Calculated properties

SrPtCu2 in Pmmn | DFT-r2SCAN | shortest Cu–Cu distance: 2.51 angstrom | minimum platinum–copper bond distance d_min: 2.52 angstrom | minimum strontium–copper bond distance d_min: 3.05 angstrom
Co2PtTi in #123 | DFT-r2SCAN | shortest Co–Co distance: 2.61 angstrom | minimum titanium–platinum bond distance d_min: 2.61 angstrom
InTe2 in #12 | r²SCAN+rVV10 | shortest Te–Te distance: 2.74 angstrom | minimum indium–tellurium bond distance d_min: 2.87 angstrom
As26Ga27N in #216 | DFT-r2SCAN | minimum gallium–nitrogen bond distance d_min: 2.08 angstrom | minimum gallium–arsenic bond distance d_min: 2.43 angstrom
In2Sb in #164 | r²SCAN+rVV10 | minimum indium–antimony bond distance d_min: 3.00 angstrom
AlCo2Y2 in #71 | DFT-r2SCAN | shortest Co–Co distance: 2.39 angstrom | minimum cobalt–aluminum bond distance d_min: 2.53 angstrom | minimum yttrium–cobalt bond distance d_min: 2.99 angstrom
Mn3Ni12Ta in #123 | DFT-r2SCAN | minimum manganese–nickel bond distance d_min: 2.49 angstrom | shortest Ni–Ni distance: 2.51 angstrom | minimum tantalum–nickel bond distance d_min: 2.53 angstrom
BrCl2Cr in #12 | r²SCAN+U+rVV10 | minimum chromium–chlorine bond distance d_min: 2.35 angstrom | minimum chromium–bromine bond distance d_min: 2.50 angstrom
Cs4F12Mn2Pd in #141 | r²SCAN+U | minimum manganese–fluorine bond distance d_min: 1.83 angstrom | minimum palladium–fluorine bond distance d_min: 2.00 angstrom | minimum cesium–fluorine bond distance d_min: 3.04 angstrom
Cl4MgV in #10 | r²SCAN+U+rVV10 | minimum magnesium–chlorine bond distance d_min: 2.49 angstrom | minimum vanadium–chlorine bond distance d_min: 2.50 angstrom
YPt3As in I4mm | DFT-r2SCAN | minimum platinum–arsenic bond distance d_min: 2.33 angstrom | minimum yttrium–platinum bond distance d_min: 2.98 angstrom
Ca2In9Ir3 in #63 | DFT-r2SCAN | minimum iridium–indium bond distance d_min: 2.74 angstrom | minimum calcium–indium bond distance d_min: 3.22 angstrom